Simulation summary

Compound  Case  Method  Wiberg bond index of the In–As bond to the leaving group  IAO partial charge of the central In [e]  IAO atomic charge on the departing As atom [e]
TS3 for In–As cleavage by H2SO4 in the InAs cluster model In(OH)2(H2O)-AsH2 in aqueous solution  3 further explicit waters, etchant at 1 mol/L, its parts already together, a path on which the metal first binds the new group; at this point: In-As breaks  ωB97M-V/SMD//B3LYP-D4  0.24  1.50  0.20